Calculated properties

crystal & space group & system & method & remark & result \\
\hline
α-quartz SiO$_{2}$ & - & S$_{\mathrm{O}}$-V$_{\mathrm{Si}}$, defect charge of 0 & r2SCAN & such values missed their lab check & initial-state O 1s BE shift vs. pristine bulk (one atom, 1.5 Å from defect center) 1.51 eV; initial-state O 1s BE shift vs. pristine bulk (one atom, 1.8 Å from defect center) 1.64 eV; initial-state Si 2p BE shift vs. pristine bulk (one atom, 2.0 Å from defect center) 0.61 eV; initial-state O 1s BE shift vs. pristine bulk (one atom, 2.0 Å from defect center) -0.81 eV; initial-state O 1s BE shift vs. pristine bulk (one atom, 2.8 Å from defect center) -0.68 eV; initial-state O 1s BE shift vs. pristine bulk (one atom, 3.0 Å from defect center) -0.39 eV \\
Cl interstitial defect in a low-density amorphous InGaZnO$_{4}$ network (4.75 g cm⁻³) & - & position occupied in the -1 charge state by chloride, with Zn–Cl bond distances of 2.36 and 2.37 Å, ε$_{F}$ at the CBM, Cl chemical potential taken from ½Cl$_{2}$ & r2SCAN & a learned potential made the glass; not checked against measurements; one site in one model & energy required to form the defect in charge state -1 -1.54 eV \\
β-Si$_{3}$N$_{4}$(0001) with 6.0 NH$_{2}$/nm² and 6.0 NH/nm² & - & band of the rock of NH2 bonded to Si (one mode per cell) at the reacting site after the step N-H* + SiMe3Cl → N-SiMe2Cl* + CH4, 1.5 nm² per periodic cell & r2SCAN+rVV10 & such values missed their lab check in r2SCAN+rVV10; the product may have lower forms; less sure, as it couples to atoms that were held & harmonic wavenumber 884 cm-1; harmonic wavenumber ν̃ of the deuterated analogue (D instead of H) 664 cm-1 \\
amorphous HfO$_{2}$ with 6.7 OH groups/nm² & - & surface Hf atom (bonded to 6 O, and to Cl of the adsorbate; 3.3 Å below the adsorbate-free surface's top heavy atom) beside intact adsorbed BCl3, coverage 0.84 × 10¹⁴ cm⁻² & r2SCAN ΔSCF on r2SCAN+rVV10 geometries & its lab check passed, but had no case like this; one small patch, and a learned potential made the glass; its calibration, in a metal, may not carry over; a bond of the surface opens; less sure for a transition metal in a compound & Hf 4f7/2 binding energy (referenced to the vacuum level of the adsorbate-free surface, calibrated to one measured line) 20.90 eV \\
reaction Ru(Me-amd)2(CO)2* → Ru(CH3NC(CH3)NCH2)(Me-amd)(CO)2* + H* on Ru(10-11) & - & Me-amd: N,N'-dimethylacetamidinate & harmonic transition-state theory on optB88-vdW//rev-vdW-DF2 & the same calculation in rev-vdW-DF2 missed its lab check on barriers & log10 k$_{fwd}$ (s⁻¹) at 200 °C 7.4; log10 k$_{fwd}$ (s⁻¹) at 300 °C 8.2; log10 k$_{fwd}$ (s⁻¹) at 400 °C 8.7; log10 of the reverse rate constant in s⁻¹ at 300 °C, per site at unit coverages 4.4; log10 of the reaction probability per incident gas molecule at 300 °C 0.0 \\
(0001)-oriented α-Al$_{2}$O$_{3}$ with a hydroxylated surface, 15.3 bridge-bonded OH per nm² & - & reaction O-H* + AlMe3 → O-AlMe2* + CH4 (first ligand exchange), in-plane supercell area 1.37 nm² & r2SCAN+rVV10 & - & difference in zero-point energy between the transition state and the adsorbed state -0.12 eV; ΔZPE of the transition state relative to the separated reactants -0.03 eV; ΔZPE_ads before reaction 0.10 eV; zero-point energy correction to the reaction energy from the separated reactants to the separated products 0.03 eV \\
a-In-Ga-Zn-O (In:Ga:Zn = 1:3:6) containing an O_i defect & - & site that forms a peroxide in charge state 0, with one O bonded to Ga at 1.92 Å and Zn at 2.23 Å and the other to Ga at 1.92 and 1.94 Å & HSE06 & a learned potential made the glass; not checked against measurements, and a related check on crystals missed; one site in one model & transition level ε(0/2−) measured from the VBM 1.47 eV \\
clean vicinal Si(001)-2×1 with rebonded SB steps & - & reaction SiH4(g) → SiH3* + H* (dissociative adsorption) at the two atoms of the upper terrace's last dimer (bare Si and bare Si), in-plane supercell area 4.73 nm² & RPBE//r2SCAN+rVV10 & not checked against measurements; the steps were kept buckled, though a level form with spins is lower in some methods & binding energy before reaction (negative if bound) 0.04 eV; reaction energy with the separated reactants as the zero of energy, to the product -1.65 eV \\
molybdenum cobalt boride (Mo$_{2}$CoB$_{2}$) & No. 71 & relaxed using the r2SCAN functional, a the shortest axis and c the longest & HSE06 + Boltzmann transport with a constant mean free path & not checked against measurements & transverse orbital magnetoresistance Δρ/ρ at Bλ = 100 T nm (averaged over three axes) 1.4 %; transverse orbital magnetoresistance Δρ/ρ at Bλ = 1000 T nm (averaged over three axes) 40 %; orbital Δρ/ρ (B ∥ I, three-axis average, Bℓ = 100 T nm) 0.68 %; orbital Δρ/ρ (B ∥ I, three-axis average, Bℓ = 1000 T nm) 19 % \\
amorphous ternary oxide containing indium and gallium in a mole ratio of 1 to 1 & - & O atom (bonded to 1 In and 2 Ga; 3.71 Å from the defect) at an O vacancy holding one H (charge +1; as H on metal; the missing O was bonded to 1 In and 3 Ga; nearest metals Ga at 1.8 Å, In at 2.0 Å, Ga at 2.5 Å, Ga at 2.7 Å and Ga at 3.0 Å) & r2SCAN & such values missed their lab check; a learned potential made the glass & nuclear quadrupole coupling constant C_Q of ¹⁷O 4.02 MHz; asymmetry parameter η of the electric field gradient tensor 0.56 \\
polar tetragonal (P4mm) KNbO$_{3}$(001) slab between the (001) faces of two short-circuited aluminum electrodes & - & 17 cation planes thick, ending in KO, fcc Al strained to fit the film, abrupt single-domain model & r2SCAN+rVV10 & not checked against measurements; an electrode reconstructed; sensitive to the k-mesh; carriers spilled into the film in r2SCAN+rVV10, so barriers and fields reflect a pinned band edge, not the interface & D-field in the middle of the film 20.0 μC/cm² \\
a-InGaZnO (In:Ga:Zn = 1:2:1) & - & Ga atom (neighbours O at 1.86, 1.91, 1.91, 2.03 and 2.20 Å; nearest metal Zn at 2.87 Å; 2.96 Å from the defect) at interstitial H (charge 0; as H on metal; nearest metals Zn at 1.9 Å, Ga at 2.7 Å, Ga at 3.0 Å, Ga at 3.2 Å and Zn at 3.4 Å) & HSE06 on r2SCAN geometries & a learned potential made the glass; the structure isn't a minimum in HSE06; this method's Ga and In couplings were 30 to 70% too small in two measured radicals; the isotropic part lacks core polarization; this form is never the stable one in HSE06 & Fermi contact term of the ⁶⁹Ga nucleus -24.0 MHz; gallium-69 principal hyperfine value of least magnitude -23.2 MHz; ⁶⁹Ga hyperfine principal value (intermediate in magnitude) -24.1 MHz; principal value of A(⁶⁹Ga) with the largest magnitude -24.8 MHz \\